We ran DD-PBE0 on HSE06 geometries on interstitial chromium next to substitutional tin in diamond cubic elemental silicon (defect charge +1, electron spin 5/2, point symmetry close to C_2v) and found that its spin population summed over all Cr atoms is 3.72 electrons, its spin population summed over all Si atoms is 1.23 electrons and its spin population summed over all Sn atoms is 0.06 electrons.
When a chromium atom occupying a tin lattice site in rutile tin(IV) oxide in P4₂/mnm (Q = +2, S = 1, pseudo-C2v symmetry) is calculated with DD-PBE0 on HSE06 geometries, the spin population summed over all Cr atoms is 1.18 electrons, the spin population summed over all O atoms is 0.80 electrons and the spin population summed over all Sn atoms is 0.02 electrons.